(100)-oriented ordered SnTe$_{0.2}$Se$_{0.8}$ surface (I4), top layer half a plane of SnTe, then SnSe, from the bulk band edges by r2SCAN+rVV10 => electron affinity (EA) 3.92 eV
Sr2GaNbO6 (I4/m), Li on Sr's site by r2SCAN with HSE06 band edges (remark: further charges may be stable) => emission bandwidth at 300 K for electron capture by a center of charge 0 0.68 eV